Within DFT-r2SCAN, a Zn atom (bonded to 4 O; 3.36 Å from the defect) at an O vacancy holding two H (charge +2; as one H on metal and a hydroxyl; the missing O was bonded to 3 In; nearest metals In at 1.9 Å, In at 2.3 Å, In at 2.7 Å, Zn at 3.3 Å and Zn at 3.4 Å) in a-InZnO (In:Zn = 1:1) (remark: not checked against measurements; a learned potential made the glass; includes a lasting rearrangement of the glass; without the cell's charged background, about 0.2 eV higher per unit of positive charge; with the core hole its sign may differ) is found to have an initial-state Zn 1s core-level binding energy shift relative to the Zn average in the defect-free film of 0.17 eV and a change in the atom's initial-state Zn 1s binding energy on introducing the defect of 0.07 eV.
An N atom (bonded to 2 C and Si) of intact adsorbed SiH3(NiPr2) on bare (0001) face of beta-Si₃N₄ (adsorbate coverage of 0.67 per nm²) was studied in r²SCAN+rVV10 (remark: the surface is metastable, as it has a lower form; at best metastable, as a reacted form is lower), where its d(N–C) equals 1.48 Å, its d(N–Si) equals 1.70 Å and its vertical offset Δz from the highest non-H atom of the pre-adsorption surface equals 2.5 Å.
Within a collision-limit estimate on ωB97M(2)//PBE0-D3(BJ), the gas-phase reaction [ZnHMe]2 → 2 ZnHMe (remark: not checked against measurements) is found to have a log10 of an upper bound on the high-pressure rate constant in s⁻¹ at 200 °C of 11.6, a log10 of an upper bound on the high-pressure rate constant in s⁻¹ at 300 °C of 12.5 and a log10 of an upper bound on the high-pressure rate constant in s⁻¹ at 400 °C of 13.1.
aqueous H₃O⁺ attack on the Si-O bond of the Si(CH₂CH₂CF₃)(CH₃)₂-OSiH₃ cluster (silylated oxide or low-k film model) by acid hydrolysis (3 additional explicit water molecules, 1 M etchant, associative mechanism) was studied in ωB97M-V/C-PCM//B3LYP-D4 (remark: this method missed its lab check; probably too high, as the hydronium must stay beside the bond), where its Gibbs free energy of association of the separated reactants into the reactant complex at 25 °C equals 48.7 kJ mol⁻¹, its relative Gibbs energy of TS1 (Si-O bond forming and H transfer, 25 °C, separated reactants taken as zero) equals 102.5 kJ mol⁻¹, its Gibbs energy of the addition intermediate at 25 °C measured from the isolated reactants equals 100.9 kJ mol⁻¹ and its relative free energy of the product complex (PC) at 25 °C, with the sum of the isolated reactants set to zero equals 58.5 kJ mol⁻¹.
Within r²SCAN+rVV10, Li/Al co-doped rocksalt ZnO with 16.7% Li and 16.7% Al on the cation sites (stress-free, Zn₃₂Li₈Al₈O₄₈ SQS supercell, one configuration) (remark: not checked against measurements) is found to have an a of 4.180 Å.
Within DFT-r2SCAN, C on O's site next to F on O's site in alpha-quartz SiO2 (P3221) (net spin 0 μB at charge +1 and 1 μB at charge 0) (remark: this method missed its lab check) is found to have a trap level E_t − E_v (+/0) of 0.65 eV and a trap depth E_c − E_t (+/0) of 5.95 eV.
Within DFT-r2SCAN, Cr at the Σ3 symmetric tilt boundary with (112) boundary plane and [11̄0] tilt axis in fcc Cu (solute on the most highly compressed Cu site, 0.63 nm² of boundary per solute atom) (remark: this method missed its lab check) is found to have a solute segregation energy, referenced to a substitutional site in bulk Cu (negative values favour segregation) of 0.24 eV.
A N interstitial in c-BP (charge state -1) was studied in DFT-HSE06 (remark: from a small supercell, whose images affect the defect strongly; rough, as an atom is too loosely held to be harmonic), where its on-site spring constant k_min of nitrogen in the most compliant direction equals 1.2 eV/Å², its N self-force constant in the principal direction of intermediate stiffness equals 11.1 eV/Å² and its largest eigenvalue of the on-site force-constant matrix of N equals 82.1 eV/Å².